DFT results

## SnEt4 adsorbed on α-cristobalite SiO2(101) with 4.9 single silanols per nm², coverage 0.61 per nm², intact
r2SCAN+rVV10 results
remark: this method missed its lab check
E_ads (negative for stable adsorption): -0.70 eV

## amorphous InGaZnO4 of low density (5.53 g/cm³), 24 Ga atoms, defect-free, quenched sample 4
r2SCAN with semicore states results
remark: such values missed their lab check; a learned potential made the glass
avg. ⁷¹Ga QCC magnitude (C_Q, all sites): 15.8 MHz
mean absolute ⁷¹Ga quadrupolar coupling constant C_Q over the 22 sites coordinated by 4 O atoms: 16.6 MHz